First-principles data

Crystal	Space group	Functional	Result
Cl8Li3Np	R-3m, #166	r2SCAN+rVV10	electric field gradient (EFG) Vzz at lithium nuclei -0.24 ×10²¹ V/m²; Li-site field-gradient asymmetry parameter 0.05; Li quadrupolar coupling constant CQ (absolute value) 0.229 MHz; max. NQR freq. (Li) 0.115 MHz
Ba3Ir	Cmmm	r2SCAN+rVV10	ρ × λ (worst axis) 75.0 ×10⁻¹⁶ Ω m²